With PBE0-D3(BJ)//ωB97X-D3(BJ), we obtain for gaseous MgClI (name: chloroiodomagnesium) (remark: not checked against measurements) an adiabatic ionization energy (AIE) of 9.67 eV, a vertical electron affinity EA_v of 0.60 eV, an adiabatic electron affinity (EA_a) of 1.28 eV and a negative-ion vertical detachment energy of 1.99 eV.